With BEEF-vdW on rev-vdW-DF2 geometries, we obtain for an ordered monolayer of the phosphonic acid C12H11O3P (R-PO(OH)2 → RPO3H* + H*, R = biphenyl-4-yl, H* on a surface anion) on bare wurtzite ZnO(10-10) (3.98 molecules per nm², 2 per cell) (remark: this kind of calculation missed its lab check; such changes were mostly too negative; protons moved, so the layer isn't quite the equation's product) a Φ_coated − Φ_uncoated (step in E_vac at zero band bending) of -0.41 eV.